First-principles data

Compound  System  Theory  Remark  Result
gaseous SiBr4  name: silicon tetrabromide  binary-encounter-Bethe (BEB) theory on Hartree-Fock orbitals with an ωB97M-V threshold  not checked against measurements  peak total electron-impact ionization cross section 17.8 Å²; electron energy at the peak of the ionization cross section 63 eV
gaseous MoCl5(SH)  name: pentachloro(sulfanyl)molybdenum  binary-encounter-Bethe (BEB) theory on Hartree-Fock orbitals with an ωB97M-V threshold  not checked against measurements; Hartree-Fock's electronic state may differ from DFT's  peak total electron-impact ionization cross section 22.3 Å²; electron energy at the peak of the ionization cross section 72 eV
gaseous InH2(SiMe3)  name: dihydrido(trimethylsilyl)indium  binary-encounter-Bethe (BEB) theory on Hartree-Fock orbitals with an ωB97M-V threshold  not checked against measurements  peak total electron-impact ionization cross section 17.0 Å²; electron energy at the peak of the ionization cross section 70 eV
gaseous TaCl4(O2CH)  name: tetrachloro(formato)tantalum  binary-encounter-Bethe (BEB) theory on Hartree-Fock orbitals with an ωB97M-V threshold  not checked against measurements; Hartree-Fock's electronic state may differ from DFT's  peak total electron-impact ionization cross section 18.9 Å²; electron energy at the peak of the ionization cross section 80 eV
gaseous InH3(NHMe2)  name: (dimethylamine)trihydridoindium  binary-encounter-Bethe (BEB) theory on Hartree-Fock orbitals with an ωB97M-V threshold  not checked against measurements  peak total electron-impact ionization cross section 13.2 Å²; electron energy at the peak of the ionization cross section 74 eV
gaseous Pd(CO)4  name: tetracarbonylpalladium  binary-encounter-Bethe (BEB) theory on Hartree-Fock orbitals with an ωB97M-V threshold  not checked against measurements; Hartree-Fock's electronic state may differ from DFT's  peak total electron-impact ionization cross section 15.8 Å²; electron energy at the peak of the ionization cross section 94 eV
gaseous MoBr3  name: molybdenum tribromide  binary-encounter-Bethe (BEB) theory on Hartree-Fock orbitals with an ωB97M-V threshold  not checked against measurements; Hartree-Fock's electronic state may differ from DFT's  peak total electron-impact ionization cross section 15.8 Å²; electron energy at the peak of the ionization cross section 65 eV
gaseous TeH(NEtMe)  name: (ethylmethylamido)hydridotellurium  binary-encounter-Bethe (BEB) theory on Hartree-Fock orbitals with an ωB97M-V threshold  not checked against measurements  peak total electron-impact ionization cross section 15.6 Å²; electron energy at the peak of the ionization cross section 68 eV
gaseous Ir(CO)3  name: tricarbonyliridium  binary-encounter-Bethe (BEB) theory on Hartree-Fock orbitals with an ωB97M-V threshold  not checked against measurements; Hartree-Fock's electronic state may differ from DFT's  peak total electron-impact ionization cross section 13.1 Å²; electron energy at the peak of the ionization cross section 88 eV
gaseous HfCp2F2  name: bis(cyclopentadienyl)difluorohafnium  binary-encounter-Bethe (BEB) theory on Hartree-Fock orbitals with an ωB97M-V threshold  not checked against measurements; Hartree-Fock's electronic state may differ from DFT's  peak total electron-impact ionization cross section 25.4 Å²; electron energy at the peak of the ionization cross section 82 eV
gaseous GaMe(NHtBu)  name: (tert-butylamido)(methyl)gallium  binary-encounter-Bethe (BEB) theory on Hartree-Fock orbitals with an ωB97M-V threshold  not checked against measurements  peak total electron-impact ionization cross section 18.9 Å²; electron energy at the peak of the ionization cross section 74 eV
gaseous SiCl(NMe2)  name: chloro(dimethylamido)silicon  binary-encounter-Bethe (BEB) theory on Hartree-Fock orbitals with an ωB97M-V threshold  not checked against measurements  peak total electron-impact ionization cross section 13.8 Å²; electron energy at the peak of the ionization cross section 70 eV
gaseous Au(PH3)  name: (phosphine)gold  binary-encounter-Bethe (BEB) theory on Hartree-Fock orbitals with an ωB97M-V threshold  not checked against measurements; Hartree-Fock's electronic state may differ from DFT's  peak total electron-impact ionization cross section 10.9 Å²; electron energy at the peak of the ionization cross section 66 eV
gaseous BEt2  name: diethylboron  binary-encounter-Bethe (BEB) theory on Hartree-Fock orbitals with an ωB97M-V threshold  not checked against measurements  peak total electron-impact ionization cross section 13.4 Å²; electron energy at the peak of the ionization cross section 72 eV
gaseous WO2F2  name: difluorodioxotungsten  binary-encounter-Bethe (BEB) theory on Hartree-Fock orbitals with an ωB97M-V threshold  not checked against measurements; Hartree-Fock's electronic state may differ from DFT's  peak total electron-impact ionization cross section 7.63 Å²; electron energy at the peak of the ionization cross section 112 eV
gaseous In(allyl)3  name: tris(allyl)indium  binary-encounter-Bethe (BEB) theory on Hartree-Fock orbitals with an ωB97M-V threshold  not checked against measurements  peak total electron-impact ionization cross section 26.8 Å²; electron energy at the peak of the ionization cross section 72 eV
gaseous PtOBr  name: bromooxoplatinum  binary-encounter-Bethe (BEB) theory on Hartree-Fock orbitals with an ωB97M-V threshold  not checked against measurements; its ionization threshold is unsure; Hartree-Fock's electronic state may differ from DFT's; a ground state's spin is unsure; spin-contaminated  peak total electron-impact ionization cross section 10.1 Å²; electron energy at the peak of the ionization cross section 76 eV
gaseous ZrF2(OH)2  name: difluorodihydroxozirconium  binary-encounter-Bethe (BEB) theory on Hartree-Fock orbitals with an ωB97M-V threshold  not checked against measurements; Hartree-Fock's electronic state may differ from DFT's  peak total electron-impact ionization cross section 8.72 Å²; electron energy at the peak of the ionization cross section 108 eV
gaseous ZrOF  name: fluorooxozirconium  binary-encounter-Bethe (BEB) theory on Hartree-Fock orbitals with an ωB97M-V threshold  not checked against measurements; Hartree-Fock's electronic state may differ from DFT's  peak total electron-impact ionization cross section 6.75 Å²; electron energy at the peak of the ionization cross section 84 eV
gaseous AlCp  name: (cyclopentadienyl)aluminium  binary-encounter-Bethe (BEB) theory on Hartree-Fock orbitals with an ωB97M-V threshold  not checked against measurements  peak total electron-impact ionization cross section 14.2 Å²; electron energy at the peak of the ionization cross section 64 eV
gaseous CdCl2  name: cadmium dichloride  binary-encounter-Bethe (BEB) theory on Hartree-Fock orbitals with an ωB97M-V threshold  not checked against measurements  peak total electron-impact ionization cross section 10.2 Å²; electron energy at the peak of the ionization cross section 74 eV
gaseous SiI4  name: silicon tetraiodide  binary-encounter-Bethe (BEB) theory on Hartree-Fock orbitals with an ωB97M-V threshold  not checked against measurements  peak total electron-impact ionization cross section 23.4 Å²; electron energy at the peak of the ionization cross section 54 eV
gaseous HiPr-fmd  name: N,N'-diisopropylformamidine  binary-encounter-Bethe (BEB) theory on Hartree-Fock orbitals with an ωB97M-V threshold  -  peak total electron-impact ionization cross section 22.1 Å²
gaseous Zr(CF3)Cl3  name: trichloro(trifluoromethyl)zirconium  binary-encounter-Bethe (BEB) theory on Hartree-Fock orbitals with an ωB97M-V threshold  not checked against measurements; Hartree-Fock's electronic state may differ from DFT's  peak total electron-impact ionization cross section 15.8 Å²; electron energy at the peak of the ionization cross section 88 eV